DFT results

PBEsol gives GaSi2Sb (I-42d) (temperature: 300) a lattice thermal conductivity κl parallel to c at T = 300 K from Boltzmann transport calculations with the PBEsol functional of 39.58 W/m-K. PBEsol predicts that CuZn2AlTe4 (I-42m) (temperature: 300) has a lattice thermal conductivity κl parallel to c at T = 300 K from Boltzmann transport calculations with the PBEsol functional of 12.04 W/m-K. PBEsol predicts that zinc-blende CdSe (F-43m) (temperature: 300) has a lattice thermal conductivity κl parallel to c at T = 300 K from Boltzmann transport calculations with the PBEsol functional of 8.49 W/m-K. In experiments on CdSe (hexagonal, P63mc), the thermal conductivity is 6.9 W/(m K) (single crystal, along c, undoped). PBEsol gives defect chalcopyrite ZnGa2S4 (temperature: 300) a lattice thermal conductivity κl parallel to c at T = 300 K from Boltzmann transport calculations with the PBEsol functional of 15.60 W/m-K. PBEsol gives Sc3GaS6 (R3) (temperature: 300) a lattice thermal conductivity κl parallel to c at T = 300 K from Boltzmann transport calculations with the PBEsol functional of 1.95 W/m-K. PBEsol gives ordered AlSb0.5As0.5 (I-42d) (temperature: 300) a lattice thermal conductivity κl parallel to c at T = 300 K from Boltzmann transport calculations with the PBEsol functional of 28.16 W/m-K. PBEsol gives Zn2AsI (I-42d) (temperature: 300) a lattice thermal conductivity κl parallel to c at T = 300 K from Boltzmann transport calculations with the PBEsol functional of 1.56 W/m-K. PBEsol gives pyrite-type MgSe2 (Pa-3) (temperature: 300) a lattice thermal conductivity κl parallel to c at T = 300 K from Boltzmann transport calculations with the PBEsol functional of 5.61 W/m-K. PBEsol gives ZnBeTe2 (P-4m2) (temperature: 300) a lattice thermal conductivity κl parallel to c at T = 300 K from Boltzmann transport calculations with the PBEsol functional of 18.26 W/m-K. PBEsol gives ordered In0.5Al0.5Sb (P-4m2) (temperature: 300) a lattice thermal conductivity κl parallel to c at T = 300 K from Boltzmann transport calculations with the PBEsol functional of 11.57 W/m-K. PBEsol gives CdZn4Se4S (Imm2) (temperature: 300) a lattice thermal conductivity κl parallel to c at T = 300 K from Boltzmann transport calculations with the PBEsol functional of 9.90 W/m-K. PBEsol gives Hg2Zn2TeS3 (C2) (temperature: 300) a lattice thermal conductivity κl parallel to c at T = 300 K from Boltzmann transport calculations with the PBEsol functional of 1.17 W/m-K.